Formula, Space group, Theory, Result
Hf2MgScN, P4/mmm, r2SCAN meta-GGA, Vzz(Sc) -5.10 ×10²¹ V/m²; EFG asymmetry parameter η at the Sc site 0.00; magnitude of the Sc quadrupole coupling constant 27.1 MHz; position of the highest-frequency peak in the scandium NQR spectrum 5.81 MHz; Vzz(Mg) -0.09 ×10²¹ V/m²; EFG asymmetry parameter η at the Mg site 0.00
SnGaPd6Sr2, C2/m, r2SCAN meta-GGA, Fermi-level DOS including spin-orbit effects 0.33 per eV per atom